transition-state theory with Eckart tunneling on ωB97M-V//ωB97X-D3(BJ) predicts that the vapor-phase ligand metathesis of WF6 with TiCl4 giving WClF5 and TiCl3F (remark: not checked against measurements) has a log10 k at 100 °C (high-pressure limit, k in cm³ molecule⁻¹ s⁻¹) of -23.5, a log10 k at 200 °C (high-pressure limit, k in cm³ molecule⁻¹ s⁻¹) of -21.7, a log10 k at 300 °C (high-pressure limit, k in cm³ molecule⁻¹ s⁻¹) of -20.5 and a log10 k at 400 °C (high-pressure limit, k in cm³ molecule⁻¹ s⁻¹) of -19.6.
transition-state theory with Eckart tunneling on PBE0-D3(BJ)//ωB97X-D3(BJ) gives the protonolysis reaction In(CH3)3(g) + HCOOH(g) → In(HCOO)(CH3)2(g) + CH4(g) (remark: the same calculation in ωB97M-V missed its lab check on rates; overstated, as the saddle lies below the reactants) a log10 k at 100 °C (high-pressure limit, k in cm³ molecule⁻¹ s⁻¹) of -10.8, a log10 k at 200 °C (high-pressure limit, k in cm³ molecule⁻¹ s⁻¹) of -11.7, a log10 k at 300 °C (high-pressure limit, k in cm³ molecule⁻¹ s⁻¹) of -12.2 and a log10 k at 400 °C (high-pressure limit, k in cm³ molecule⁻¹ s⁻¹) of -12.5.
transition-state theory with Eckart tunneling on r²SCAN-D4//ωB97X-D3(BJ) gives the vapor-phase ligand metathesis of Al(C2H5)3 with SiH2Cl2 giving Al(C2H5)2Cl and SiH2ClCH2CH3 (remark: not checked against measurements) a log10 k at 100 °C (high-pressure limit, k in cm³ molecule⁻¹ s⁻¹) of -22.2, a log10 k at 200 °C (high-pressure limit, k in cm³ molecule⁻¹ s⁻¹) of -20.8, a log10 k at 300 °C (high-pressure limit, k in cm³ molecule⁻¹ s⁻¹) of -19.9 and a log10 k at 400 °C (high-pressure limit, k in cm³ molecule⁻¹ s⁻¹) of -19.2.
transition-state theory with Eckart tunneling on PBE0-D3(BJ)//ωB97X-D3(BJ) gives gas-phase silyl group transfer between PtCl2(CO)2 and SiH2Cl2 producing Pt(SiHCl2)Cl(CO)2 and HCl (remark: not checked against measurements; a lower saddle may exist) a log10 k at 100 °C (high-pressure limit, k in cm³ molecule⁻¹ s⁻¹) of -30.5, a log10 k at 200 °C (high-pressure limit, k in cm³ molecule⁻¹ s⁻¹) of -27.2, a log10 k at 300 °C (high-pressure limit, k in cm³ molecule⁻¹ s⁻¹) of -25.1 and a log10 k at 400 °C (high-pressure limit, k in cm³ molecule⁻¹ s⁻¹) of -23.6.
transition-state theory with Eckart tunneling on CCSD(T)//ωB97X-D3(BJ) predicts that the gas-phase protolysis MoOF4 + HCl → MoOClF3 + HF (remark: the same calculation in ωB97M-V missed its lab check on rates; part of the path wasn't followed, so the barrier may be higher; its basis overbinds saddles with such heavy atoms, so the barrier is probably too low) has a log10 k at 100 °C (high-pressure limit, k in cm³ molecule⁻¹ s⁻¹) of -19.6, a log10 k at 200 °C (high-pressure limit, k in cm³ molecule⁻¹ s⁻¹) of -18.2, a log10 k at 300 °C (high-pressure limit, k in cm³ molecule⁻¹ s⁻¹) of -17.3 and a log10 k at 400 °C (high-pressure limit, k in cm³ molecule⁻¹ s⁻¹) of -16.6.
transition-state theory with Eckart tunneling on ωB97M-V//ωB97X-D3(BJ) gives the gas-phase abstraction SiHCl3 + Cl → SiCl3 + HCl (remark: overstated, as the saddle lies below the reactants) a log10 k at 100 °C (high-pressure limit, k in cm³ molecule⁻¹ s⁻¹) of -11.1, a log10 k at 200 °C (high-pressure limit, k in cm³ molecule⁻¹ s⁻¹) of -11.1, a log10 k at 300 °C (high-pressure limit, k in cm³ molecule⁻¹ s⁻¹) of -11.1 and a log10 k at 400 °C (high-pressure limit, k in cm³ molecule⁻¹ s⁻¹) of -11.1.
transition-state theory with Eckart tunneling on r²SCAN-D4//ωB97X-D3(BJ) gives the gas-phase ligand exchange Ru(MeCp)2 + AlH3 → RuH(MeCp) + AlH2(MeCp) (remark: not checked against measurements; in ωB97M-V at 300 °C it's limited by the products' separation, so only an upper bound) a log10 k at 100 °C (high-pressure limit, k in cm³ molecule⁻¹ s⁻¹) of -42.6, a log10 k at 200 °C (high-pressure limit, k in cm³ molecule⁻¹ s⁻¹) of -34.7, a log10 k at 300 °C (high-pressure limit, k in cm³ molecule⁻¹ s⁻¹) of -29.5 and a log10 k at 400 °C (high-pressure limit, k in cm³ molecule⁻¹ s⁻¹) of -25.9.
transition-state theory with Eckart tunneling on PW6B95-D3(BJ)//ωB97X-D3(BJ) predicts that the gas-phase ligand exchange Ru(Me-amd)2(CO)2 + SiH2Cl2 → Ru(Me-amd)Cl(CO)2 + SiH2ClN(C(CH3)(NCH3))(CH3) (Me-amd: N,N'-dimethylacetamidinate) (remark: not checked against measurements; overstated, as the saddle lies below the reactants) has a log10 k at 100 °C (high-pressure limit, k in cm³ molecule⁻¹ s⁻¹) of -18.6, a log10 k at 200 °C (high-pressure limit, k in cm³ molecule⁻¹ s⁻¹) of -18.2, a log10 k at 300 °C (high-pressure limit, k in cm³ molecule⁻¹ s⁻¹) of -17.8 and a log10 k at 400 °C (high-pressure limit, k in cm³ molecule⁻¹ s⁻¹) of -17.6.
transition-state theory with Eckart tunneling on ωB97M-V//ωB97X-D3(BJ) predicts that the vapor-phase conversion of Mo(C6H6)(CO)2 into MoH(C6H6)(NH2)(CO)2 via NH3 oxidative addition (remark: this method missed its lab check on rates; may be far slower at low pressure; the pair may be trapped as a complex) has a log10 k at 100 °C (high-pressure limit, k in cm³ molecule⁻¹ s⁻¹) of -19.8, a log10 k at 200 °C (high-pressure limit, k in cm³ molecule⁻¹ s⁻¹) of -18.4, a log10 k at 300 °C (high-pressure limit, k in cm³ molecule⁻¹ s⁻¹) of -17.5 and a log10 k at 400 °C (high-pressure limit, k in cm³ molecule⁻¹ s⁻¹) of -16.7.
transition-state theory with Eckart tunneling on PBE0-D3(BJ)//ωB97X-D3(BJ) gives the gas-phase protolysis Pt(CH2CHCH2)2 + HCOOH → Pt(CH2CHCH2)(HCOO) + CH3CHCH2 (remark: the same calculation in ωB97M-V missed its lab check on rates; part of the path wasn't followed, so the barrier may be higher) a log10 k at 100 °C (high-pressure limit, k in cm³ molecule⁻¹ s⁻¹) of -20.5, a log10 k at 200 °C (high-pressure limit, k in cm³ molecule⁻¹ s⁻¹) of -19.3, a log10 k at 300 °C (high-pressure limit, k in cm³ molecule⁻¹ s⁻¹) of -18.4 and a log10 k at 400 °C (high-pressure limit, k in cm³ molecule⁻¹ s⁻¹) of -17.8.
transition-state theory with Eckart tunneling on PBE0-D3(BJ)//ωB97X-D3(BJ) predicts that the gas-phase ligand exchange Rh(acac)(cod) + SiH2Cl2 → Rh(cod)Cl + SiH2ClOC(CH3)(CHC(CH3)(O)) (acac: acetylacetonate, cod: 1,5-cyclooctadiene) (remark: not checked against measurements) has a log10 k at 100 °C (high-pressure limit, k in cm³ molecule⁻¹ s⁻¹) of -23.2, a log10 k at 200 °C (high-pressure limit, k in cm³ molecule⁻¹ s⁻¹) of -21.6, a log10 k at 300 °C (high-pressure limit, k in cm³ molecule⁻¹ s⁻¹) of -20.6 and a log10 k at 400 °C (high-pressure limit, k in cm³ molecule⁻¹ s⁻¹) of -19.8.
transition-state theory with Eckart tunneling on PW6B95-D3(BJ)//ωB97X-D3(BJ) gives the gas-phase protolysis IrF6 + N2H4 → Ir(NH2NH)F5 + HF (remark: the same calculation in ωB97M-V missed its lab check on rates; in ωB97M-V at 300 °C it's limited by collisions, so only an upper bound; spin-contaminated; one step's saddle wasn't found in DFT; needs a change of spin, so may be far slower; overstated, as the saddle lies below the reactants; strong spin-orbit coupling is left out) a doublet-channel log_10[k∞(100 °C)/(cm³ molecule⁻¹ s⁻¹)] of -9.4, a doublet-channel log_10[k∞(200 °C)/(cm³ molecule⁻¹ s⁻¹)] of -9.3, a doublet-channel log_10[k∞(300 °C)/(cm³ molecule⁻¹ s⁻¹)] of -9.3 and a doublet-channel log_10[k∞(400 °C)/(cm³ molecule⁻¹ s⁻¹)] of -9.3.
transition-state theory with Eckart tunneling on r²SCAN-D4//ωB97X-D3(BJ) predicts that the gas-phase abstraction Ni(dmap)2 + H → Ni(CH3N(CH2)CH2CH(CH3)O)(dmap) + H2 (dmap: 1-dimethylamino-2-propoxide) (remark: not checked against measurements; spin-contaminated) has a log10 k at 100 °C (high-pressure limit, k in cm³ molecule⁻¹ s⁻¹) of -10.1, a log10 k at 200 °C (high-pressure limit, k in cm³ molecule⁻¹ s⁻¹) of -10.1, a log10 k at 300 °C (high-pressure limit, k in cm³ molecule⁻¹ s⁻¹) of -10.2 and a log10 k at 400 °C (high-pressure limit, k in cm³ molecule⁻¹ s⁻¹) of -10.1.
transition-state theory with Eckart tunneling on PW6B95-D3(BJ)//ωB97X-D3(BJ) gives the vapor-phase ligand metathesis of ZrCl4 with SiH2Cl2 giving ZrHCl3 and SiHCl3 (remark: not checked against measurements; a lower saddle may exist) a log10 k at 100 °C (high-pressure limit, k in cm³ molecule⁻¹ s⁻¹) of -27.4, a log10 k at 200 °C (high-pressure limit, k in cm³ molecule⁻¹ s⁻¹) of -24.8, a log10 k at 300 °C (high-pressure limit, k in cm³ molecule⁻¹ s⁻¹) of -23.0 and a log10 k at 400 °C (high-pressure limit, k in cm³ molecule⁻¹ s⁻¹) of -21.7.
transition-state theory with Eckart tunneling on PBE0-D3(BJ)//ωB97X-D3(BJ) gives the gas-phase silylation MoOCl3 + SiH4 → MoO(SiH3)Cl2 + HCl (remark: not checked against measurements) a log10 k at 100 °C (high-pressure limit, k in cm³ molecule⁻¹ s⁻¹) of -26.3, a log10 k at 200 °C (high-pressure limit, k in cm³ molecule⁻¹ s⁻¹) of -23.5, a log10 k at 300 °C (high-pressure limit, k in cm³ molecule⁻¹ s⁻¹) of -21.7 and a log10 k at 400 °C (high-pressure limit, k in cm³ molecule⁻¹ s⁻¹) of -20.3.
transition-state theory with Eckart tunneling on ωB97M-V//ωB97X-D3(BJ) gives MoO2F2 + SiH2Cl2 → MoO(SiH2ClO)ClF2 (addition, gas phase) (remark: not checked against measurements; may be far slower at low pressure) a log10 k at 100 °C (high-pressure limit, k in cm³ molecule⁻¹ s⁻¹) of -23.4, a log10 k at 200 °C (high-pressure limit, k in cm³ molecule⁻¹ s⁻¹) of -21.6, a log10 k at 300 °C (high-pressure limit, k in cm³ molecule⁻¹ s⁻¹) of -20.5 and a log10 k at 400 °C (high-pressure limit, k in cm³ molecule⁻¹ s⁻¹) of -19.6.
transition-state theory with Eckart tunneling on r²SCAN-D4//ωB97X-D3(BJ) gives the gas-phase reaction CH3C(O)OH + Si(CH3)(OSiH3)3 → CH4 + Si(OSiH3)3(OC(O)(CH3)) (second reactant: a molecular model of a methyl; surface modeled: a low-k organosilicate) (remark: not checked against measurements) a log10 k at 100 °C (high-pressure limit, k in cm³ molecule⁻¹ s⁻¹) of -34.1, a log10 k at 200 °C (high-pressure limit, k in cm³ molecule⁻¹ s⁻¹) of -30.4, a log10 k at 300 °C (high-pressure limit, k in cm³ molecule⁻¹ s⁻¹) of -27.9 and a log10 k at 400 °C (high-pressure limit, k in cm³ molecule⁻¹ s⁻¹) of -26.2.
transition-state theory with Eckart tunneling on CCSD(T)//ωB97X-D3(BJ) gives the gas-phase silylation Si(CH3)3(N(CH3)2) + SiH4 → CH3Si(CH3)2SiH3 + HN(CH3)2 (remark: not checked against measurements) a log10 k at 100 °C (high-pressure limit, k in cm³ molecule⁻¹ s⁻¹) of -41.3, a log10 k at 200 °C (high-pressure limit, k in cm³ molecule⁻¹ s⁻¹) of -35.5, a log10 k at 300 °C (high-pressure limit, k in cm³ molecule⁻¹ s⁻¹) of -31.6 and a log10 k at 400 °C (high-pressure limit, k in cm³ molecule⁻¹ s⁻¹) of -28.9.
transition-state theory with Eckart tunneling on r²SCAN-D4//ωB97X-D3(BJ) gives the gas-phase silylation Rh(CH2CHCH2)(CO)2 + Si2H6 → Rh(SiH3)(CO)2 + SiH3CH2CHCH2 (remark: not checked against measurements) a log10 k at 100 °C (high-pressure limit, k in cm³ molecule⁻¹ s⁻¹) of -19.2, a log10 k at 200 °C (high-pressure limit, k in cm³ molecule⁻¹ s⁻¹) of -18.3, a log10 k at 300 °C (high-pressure limit, k in cm³ molecule⁻¹ s⁻¹) of -17.7 and a log10 k at 400 °C (high-pressure limit, k in cm³ molecule⁻¹ s⁻¹) of -17.3.
transition-state theory with Eckart tunneling on r²SCAN-D4//ωB97X-D3(BJ) predicts that gas-phase silyl group transfer between RhCl(PF3)2 and Si2H6 producing Rh(SiH3)(PF3)2 and SiH3Cl (remark: not checked against measurements; in ωB97M-V at 300 °C it's limited by collisions, so only an upper bound; a far lower saddle may exist; overstated, as the saddle lies below the reactants) has a log10 k at 100 °C (high-pressure limit, k in cm³ molecule⁻¹ s⁻¹) of -9.5, a log10 k at 200 °C (high-pressure limit, k in cm³ molecule⁻¹ s⁻¹) of -9.5, a log10 k at 300 °C (high-pressure limit, k in cm³ molecule⁻¹ s⁻¹) of -9.4 and a log10 k at 400 °C (high-pressure limit, k in cm³ molecule⁻¹ s⁻¹) of -9.5.
transition-state theory with Eckart tunneling on PW6B95-D3(BJ)//ωB97X-D3(BJ) gives the gas-phase ligand exchange Ir(acac)(cod) + AlH3 → IrH(cod) + AlH2(acac) (acac: acetylacetonate, cod: 1,5-cyclooctadiene) (remark: not checked against measurements; in ωB97M-V at 300 °C it's limited by collisions, so only an upper bound; overstated, as the saddle lies below the reactants; the pair may be trapped as a complex) a log10 k at 100 °C (high-pressure limit, k in cm³ molecule⁻¹ s⁻¹) of -9.4, a log10 k at 200 °C (high-pressure limit, k in cm³ molecule⁻¹ s⁻¹) of -9.3, a log10 k at 300 °C (high-pressure limit, k in cm³ molecule⁻¹ s⁻¹) of -9.3 and a log10 k at 400 °C (high-pressure limit, k in cm³ molecule⁻¹ s⁻¹) of -9.3.
transition-state theory with Eckart tunneling on CCSD(T)//ωB97X-D3(BJ) gives the gas-phase oxidative addition Ir(acac) + H2O → IrH(acac)(OH) (acac: acetylacetonate) (remark: the same calculation in ωB97M-V missed its lab check on rates; in ωB97M-V at 300 °C it's limited by collisions, so only an upper bound; overstated, as the saddle lies below the reactants; may be far slower at low pressure; its basis overbinds saddles with such heavy atoms, so the barrier is probably too low) a log10 k at 100 °C (high-pressure limit, k in cm³ molecule⁻¹ s⁻¹) of -9.3, a log10 k at 200 °C (high-pressure limit, k in cm³ molecule⁻¹ s⁻¹) of -9.2, a log10 k at 300 °C (high-pressure limit, k in cm³ molecule⁻¹ s⁻¹) of -9.2 and a log10 k at 400 °C (high-pressure limit, k in cm³ molecule⁻¹ s⁻¹) of -9.3.
transition-state theory with Eckart tunneling on r²SCAN-D4//ωB97X-D3(BJ) predicts that the gas-phase silylation ScCl3 + SiH4 → Sc(SiH3)Cl2 + HCl (remark: not checked against measurements; in ωB97M-V at 300 °C it's limited by the products' separation, so only an upper bound) has a log10 k at 100 °C (high-pressure limit, k in cm³ molecule⁻¹ s⁻¹) of -39.7, a log10 k at 200 °C (high-pressure limit, k in cm³ molecule⁻¹ s⁻¹) of -33.0, a log10 k at 300 °C (high-pressure limit, k in cm³ molecule⁻¹ s⁻¹) of -28.6 and a log10 k at 400 °C (high-pressure limit, k in cm³ molecule⁻¹ s⁻¹) of -25.5.
transition-state theory with Eckart tunneling on PW6B95-D3(BJ)//ωB97X-D3(BJ) predicts that the gas-phase silylation Ir(MeCp)(chd) + SiH4 → Ir(SiH3)(chd) + MeCpH (MeCpH: 1-methylcyclopentadiene, chd: 1,3-cyclohexadiene) (remark: not checked against measurements; in ωB97M-V at 300 °C it's limited by the products' separation, so only an upper bound; part of the path wasn't followed, so the barrier may be higher) has a log10 k at 100 °C (high-pressure limit, k in cm³ molecule⁻¹ s⁻¹) of -35.4, a log10 k at 200 °C (high-pressure limit, k in cm³ molecule⁻¹ s⁻¹) of -29.2, a log10 k at 300 °C (high-pressure limit, k in cm³ molecule⁻¹ s⁻¹) of -25.2 and a log10 k at 400 °C (high-pressure limit, k in cm³ molecule⁻¹ s⁻¹) of -22.7.